DFT (r2SCAN) gives ZrCuAuAl (P-6m2) a plasma energy ħω_p of 3.00 eV, a Fermi-surface rms average of v_F of 3.43 ×10⁵ m/s, a ρ_0λ product of 21.9 ×10⁻¹⁶ Ω m², a lowest plasma frequency ω_p of 2.33 eV, a largest principal value of ω_p of 3.29 eV and a ρ_0λ along the best axis of 21.2 ×10⁻¹⁶ Ω m².

DFT (r2SCAN) predicts that Pd7P (Aea2) has a plasma energy ħω_p of 2.69 eV, a Fermi-surface rms average of v_F of 2.78 ×10⁵ m/s, a ρ_0λ product of 21.1 ×10⁻¹⁶ Ω m², a lowest plasma frequency ω_p of 2.04 eV, a largest principal value of ω_p of 3.00 eV and a ρ_0λ along the best axis of 17.2 ×10⁻¹⁶ Ω m².

DFT (r2SCAN) predicts that PdAg6Au5 (C2/m) has a plasma energy ħω_p of 7.45 eV, a Fermi-surface rms average of v_F of 11.7 ×10⁵ m/s, a ρ_0λ product of 10.7 ×10⁻¹⁶ Ω m², a lowest plasma frequency ω_p of 7.11 eV, a largest principal value of ω_p of 7.98 eV and a ρ_0λ along the best axis of 9.46 ×10⁻¹⁶ Ω m².

DFT (r2SCAN) gives Ca5Ag4Ge (P4/mmm) a plasma energy ħω_p of 5.17 eV, a Fermi-surface rms average of v_F of 6.40 ×10⁵ m/s, a ρ_0λ product of 13.1 ×10⁻¹⁶ Ω m², a lowest plasma frequency ω_p of 3.55 eV, a largest principal value of ω_p of 5.81 eV and a ρ_0λ along the best axis of 10.3 ×10⁻¹⁶ Ω m².

DFT (r2SCAN) gives La2Ag4ZnGa3 (P-4m2) a plasma energy ħω_p of 4.23 eV, a Fermi-surface rms average of v_F of 4.70 ×10⁵ m/s, a ρ_0λ product of 14.3 ×10⁻¹⁶ Ω m², a lowest plasma frequency ω_p of 3.54 eV, a largest principal value of ω_p of 4.54 eV and a ρ_0λ along the best axis of 12.0 ×10⁻¹⁶ Ω m².

DFT (r2SCAN) gives SrMg2Rh2B (P4/mmm) a plasma energy ħω_p of 3.90 eV, a Fermi-surface rms average of v_F of 4.76 ×10⁵ m/s, a ρ_0λ product of 17.5 ×10⁻¹⁶ Ω m², a lowest plasma frequency ω_p of 3.65 eV, a largest principal value of ω_p of 4.38 eV and a ρ_0λ along the best axis of 15.2 ×10⁻¹⁶ Ω m².

DFT (r2SCAN) predicts that Pt11Ga5 (P2/m) has a plasma energy ħω_p of 1.94 eV, a Fermi-surface rms average of v_F of 2.31 ×10⁵ m/s, a ρ_0λ product of 33.3 ×10⁻¹⁶ Ω m², a lowest plasma frequency ω_p of 1.69 eV, a largest principal value of ω_p of 2.16 eV and a ρ_0λ along the best axis of 28.2 ×10⁻¹⁶ Ω m².

DFT (r2SCAN) gives LaCu2Ga (P6_3/mmc) a plasma energy ħω_p of 4.31 eV, a Fermi-surface rms average of v_F of 4.19 ×10⁵ m/s, a ρ_0λ product of 14.0 ×10⁻¹⁶ Ω m², a lowest plasma frequency ω_p of 3.12 eV, a largest principal value of ω_p of 4.79 eV and a ρ_0λ along the best axis of 12.8 ×10⁻¹⁶ Ω m².

DFT (r2SCAN) predicts that Pt12AuSb3 (P4/mmm) has a plasma energy ħω_p of 2.14 eV, a Fermi-surface rms average of v_F of 2.67 ×10⁵ m/s, a ρ_0λ product of 30.7 ×10⁻¹⁶ Ω m², a lowest plasma frequency ω_p of 1.96 eV, a largest principal value of ω_p of 2.23 eV and a ρ_0λ along the best axis of 29.2 ×10⁻¹⁶ Ω m².

DFT (r2SCAN) gives ZrRhPdCu (F-43m) a plasma energy ħω_p of 4.10 eV, a Fermi-surface rms average of v_F of 4.68 ×10⁵ m/s and a ρ_0λ product of 15.1 ×10⁻¹⁶ Ω m².

DFT (r2SCAN) gives Ta5MnFe4 (P4/mmm) a plasma energy ħω_p of 4.36 eV, a Fermi-surface rms average of v_F of 4.28 ×10⁵ m/s, a ρ_0λ product of 11.8 ×10⁻¹⁶ Ω m², a lowest plasma frequency ω_p of 3.72 eV, a largest principal value of ω_p of 4.65 eV and a ρ_0λ along the best axis of 10.4 ×10⁻¹⁶ Ω m².

DFT (r2SCAN) gives La2CuAg (Amm2) a plasma energy ħω_p of 3.44 eV, a Fermi-surface rms average of v_F of 3.82 ×10⁵ m/s, a ρ_0λ product of 17.1 ×10⁻¹⁶ Ω m², a lowest plasma frequency ω_p of 3.14 eV, a largest principal value of ω_p of 3.71 eV and a ρ_0λ along the best axis of 15.5 ×10⁻¹⁶ Ω m².